[r2SCAN ΔSCF on r2SCAN+rVV10 geometries] pristine p(2×2)-reconstructed Si(100) with buckled dimers, surface Si atom (bonded to 3 Si, and to C of the adsorbate; 0.3 Å below the adsorbate-free surface's top heavy atom) beside reacted acetylacetone (enol) (split into C5H7O (on Si) and OH (on Si)), 0.85 nm⁻² coverage (remark: other products may be lower): Si 2p3/2 binding energy (referenced to the vacuum level of the adsorbate-free surface, calibrated to one measured line) = 104.63 eV, binding energy offset of the silicon 2p3/2 photoemission peak from the substrate's own peak = 0.39 eV, initial-state contribution to the substrate-referenced silicon 2p3/2 binding-energy shift = 0.24 eV, ΔBE_final(Si 2p3/2) vs. substrate peak = 0.15 eV
[HSE06 ΔSCF on r2SCAN+rVV10 geometries] CH3-capped (101) facet of SiO2 in the α-cristobalite phase with 4.9 Si–CH3 bonds per nm², surface Si atom (bonded to 3 O, and to N of the adsorbate; 2.1 Å below the adsorbate-free surface's top heavy atom) beside reacted Sn(NMe2)4 (split into C7H21N3Sn (with CH3 from the slab, with no bond to the surface) and C2H6N (on Si)), 0.61 nm⁻² coverage (remark: its lab check passed, but had no case like this; other products may be lower): Si 2p3/2 binding energy (referenced to the vacuum level of the adsorbate-free surface, calibrated to one measured line) = 107.05 eV, binding energy offset of the silicon 2p3/2 photoemission peak from the substrate's own peak = -0.42 eV